DFT results

Q: What does PBEsol on HSE06 geometries give for Pt at the Ga position (PtGa) in gallium arsenide (charge state -2, total spin 1/2, point group approx. Cs)?
A: The net unpaired spin on all arsenic atoms combined is 0.48 electrons, the net unpaired spin on all gallium atoms combined is 0.19 electrons and the net unpaired spin on all platinum atoms combined is 0.33 electrons.